We ran PBEsol on monoclinic Cs2OsO2F4 (space group C2/m) (-2.4% uniaxial strain along [001]) and found that its lowest zone-center optical phonon frequency (negative if imaginary) is 53.92 cm^-1.
We ran PBEsol on rhombohedral ZrCoSi2 (space group R-3m) and found that its lowest zone-center optical phonon frequency (negative if imaginary) is 190.5 cm^-1, its ρab (phonon-limited, 300 K) is 17.70 μΩ cm, its c-axis electron-phonon resistivity at 300 K is 34.72 μΩ cm, its EPC constant λ is 0.379 and its electron mean free path at 300 K is 5.524 nm.
We ran SOGGA on NiIn4 (space group Pm-3m) and found that its lowest zone-center optical phonon frequency (negative if imaginary) is 40.69 cm^-1.
When La3H3I2ClBr3 (space group Cm) is calculated with PET-OMat-S+D3(BJ) (machine-learned potential), the lowest zone-center optical phonon frequency (negative if imaginary) is 56.45 cm^-1.
When trigonal RbMgBiBr6 (space group P312) is calculated with r2SCAN, the lowest zone-center optical phonon frequency (negative if imaginary) is 26.61 cm^-1.
When trigonal TaV3Si2C2 (space group P3m1) is calculated with MACE-MPA-0 (machine-learned potential), the lowest zone-center optical phonon frequency (negative if imaginary) is 89.72 cm^-1.
When tetragonal Hg2SSe (space group P-4m2) is calculated with PBEsol, the lowest zone-center optical phonon frequency (negative if imaginary) is 20.29 cm^-1.
When hexagonal Ta4WN5 (space group P-6m2) is calculated with PBEsol, the lowest zone-center optical phonon frequency (negative if imaginary) is 82.34 cm^-1.
We ran optB88-vdW on tetragonal CuInSnS4 (space group I-4) and found that its lowest zone-center optical phonon frequency (negative if imaginary) is 77.65 cm^-1.
When Be2Zn4Se4STe (space group P1) is calculated with PET-MAD-S 1.6 (machine-learned potential), the lowest zone-center optical phonon frequency (negative if imaginary) is 66.60 cm^-1.
When hexagonal Ca3SeC3 (space group P-6m2) (-1.5% uniaxial strain along [0001]) is calculated with SevenNet-l3i5 (machine-learned potential), the lowest zone-center optical phonon frequency (negative if imaginary) is 80.51 cm^-1.
We ran PET-OMat-S+D3(BJ) (machine-learned potential) on In5P4As (space group Imm2) and found that its lowest zone-center optical phonon frequency (negative if imaginary) is 47.38 cm^-1, its average lattice thermal conductivity at 300 K is 32.07 W/(m·K) and its Tr(κL)/3 at 300 K with zero isotopic mass variance is 32.19 W/(m·K).
We ran PET-OMat-S (machine-learned potential) on tetragonal ZrMnPt (space group P4/nmm) (remark: not the ground state) and found that its lowest zone-center optical phonon frequency (negative if imaginary) is 67.98 cm^-1.
When tetragonal Hg2BC2 (space group I4/mmm) is calculated with PBEsol, the lowest zone-center optical phonon frequency (negative if imaginary) is 41.84 cm^-1.
We ran rVV10 on Nb2TiSnS8 (space group P-1) (+3% uniaxial strain along [001]) and found that its lowest zone-center optical phonon frequency (negative if imaginary) is -103.6 cm^-1.
We ran r2SCAN on trigonal K2GeH6 (space group P-3m1) (on the lattice of K2SiH6) and found that its lowest zone-center optical phonon frequency (negative if imaginary) is 118.1 cm^-1, its ⟨ε∞⟩ is 3.413 and its orientationally averaged refractive index in the long-wavelength limit is 1.847.